DFT-PBEsol predicts that RhLuF6 (space group R-3) has an average ε∞ of 2.779 and a n∞ (orientational average) of 1.667.
DFT-PBEsol gives CdCaBaP2 (space group Cmc2_1) (remark: doubtful) an average ε∞ of 10.20, a mean phonon thermal conductivity κph at a temperature of 300 K of 2.706 W m⁻¹ K⁻¹, an average lattice thermal conductivity of the isotopically pure crystal at 300 K of 2.727 W m⁻¹ K⁻¹ and a n∞ (orientational average) of 3.194.
SOGGA11 gives SnAgCsCl6 (space group P312) (+6.75% shear strain between [11-20] and [1-100]) an average ε∞ of 2.555 and a n∞ (orientational average) of 1.598.
DFT (r2SCAN) gives LiTlCl2 (space group Cmcm) (-1.5% biaxial strain in the (010) plane) an average ε∞ of 3.465 and a n∞ (orientational average) of 1.862.
DFT (r2SCAN) predicts that GaAsO4 (gallium arsenate) (space group I4_1/amd) has an average ε∞ of 3.961 and a n∞ (orientational average) of 1.990.
AM05 predicts that MgSc2SnO6 (space group R3) has an average ε∞ of 4.261, a n∞ (orientational average) of 2.064 and a birefringence Δn (ne − no) of -0.057.
DFT-PBEsol gives In2LuAlSe6 (space group R3) (remark: doubtful) an average ε∞ of 10.92 and a n∞ (orientational average) of 3.304.
DFT (r2SCAN) gives Zr3SiO8 (space group I-42m) an average ε∞ of 4.617, a n∞ (orientational average) of 2.149 and a birefringence Δn (ne − no) of -0.069.